First-principles data

According to DFT-r2SCAN, Ba2SrLaRuZnO8 [Amm2] (remark: doubtful) has a m_e* of 1.96 m_0.

According to TASK, RhTeBr [C2/m] (remark: doubtful) has a m_e* of 0.46 m_0.

At the DFT-r2SCAN level, ordered Mg0.75Cd0.25S0.75Se0.25 [Pmmm] shows a m_e* of 0.29 m_0.

According to TM, ordered Ba0.5Sr0.125Ca0.375Te [R-3m] (remark: doubtful: the result may have an error that comes from the set-up or the analysis) has a m_e* of 0.38 m_0.

According to TASK, ordered MgS0.2Te0.8 [Imm2] has a m_e* of 0.43 m_0.

According to MS-PBEl, NaLiRaSnSe4 [I-4] (remark: doubtful) has a m_e* of 0.34 m_0.

According to DFT-PBEsol, K2PtI4 [P4/mmm] has a m_e* of 0.55 m_0.

According to DFT (LDA), a sheet of AgCrO3F [C2/m] (1 layer) (remark: doubtful) has a m_e* of 4.37 m_0.